DFT results

DFT-LDA run on ordered GeS0.5Se0.5, sheet, under an in-plane biaxial strain of +0.5% finished: calculated lowest direct band-gap energy E_dir = 1.083 eV
HSE06@PBE run on Sb2S3, sheet, uniaxial Δa/a0 = +2.4%, with a the shortest lattice vector finished: calculated lowest direct band-gap energy E_dir = 1.361 eV